Simulation summary

compound & case & theory & remark & result \\
\hline
crystalline SiO2 in the α-cristobalite form, (101) face, with 4.9 F atoms/nm² & ligand transfer F* + AlCl2(CH3) → Cl* + AlFCl(CH3), which hands Cl to a top Si atom (originally bonded to 3 O and 1 F), in-plane supercell area: 1.63 nm2 & RPBE//r2SCAN+rVV10 & r2SCAN+rVV10 missed its lab check on barriers; a higher saddle may lie on the way & barrier height measured from the adsorbed state 1.00 eV; saddle-point energy relative to the separated reactants 1.08 eV; barrier for the reverse step, starting from the adsorbed products -0.01 eV; overall barrier height with desorption, max(Ej − Ei) for state j after state i 1.09 eV \\
Si(111) whose top-layer Si atoms each carry one H & etch step (*Si)Ge(OH)3 + H2O(g) → *SiH + Ge(OH)4(g) (H2O breaking the last Ge-Si back bond), in-plane supercell area: 1.15 nm2 & r2SCAN+rVV10 & this method missed its lab check on barriers & barrier height measured from the adsorbed state 1.92 eV; saddle-point energy relative to the separated reactants 1.42 eV; barrier for the reverse step, starting from the adsorbed products 1.46 eV \\